Calculations on the etch step (*O)2SiF2 + HF(g) + HF(g) → (*O)SiF3 + *OH + HF(g) (HF breaking the Si-O back bond, with a second HF as the proton's relay; once the site has reacted with 1 HF) on amorphous SiO2 with an OH coverage of 4.1 nm⁻² (at a site where one Si atom starts bonded to F at 1.57, F at 1.57, O at 1.61, O at 1.61 Å, 1.45 nm² cell) with r2SCAN+rVV10 (remark: not checked against measurements; one patch of a glass that a learned potential made; one site of one small amorphous model; the surface is metastable, as it has a lower form) yield a total adsorption energy of both molecules before reaction, negative if bound of -1.28 eV, a reaction energy at infinite separation of both reactants and products of -0.60 eV, a minimum ΔE_rxn over the sites sampled (separated reactants → separated products) of -0.66 eV, a reaction energy before product desorption, relative to the separated reactants of -0.96 eV and a desorption energy of the volatile product of 0.36 eV.
Calculations on the etch step (*Si)(*SiH)SiF2 + HF(g) + NH3(g) → (*SiH)SiF3 + *SiH + NH3(g) (HF breaking the Si-Si back bond, with NH3 as the proton's relay; once the site has reacted with 1 HF) on (110) surface of silicon with every outermost atom terminated by a single hydrogen atom (1.25 nm² cell) with HSE06-D3(BJ)//r2SCAN+rVV10 with a ωB97M-V cluster correction (remark: not checked against measurements) yield a total adsorption energy of the two co-adsorbed reactants (negative for exothermic adsorption) of -0.89 eV, an energy of reaction for infinitely separated reactants and products of -2.02 eV, an energy of the adsorbed products relative to the separated reactants of -2.26 eV and a desorption energy E_des of the volatile product of 0.24 eV.